Calculations on InAl5As3Bi3 [P3m1, no. 156] with PBEsol yield a V/N of 28.1 A^3/atom.
Calculations on Y6Zn2AlIn3 [I4mm] with HSE06 yield a V/N of 24.8 A^3/atom.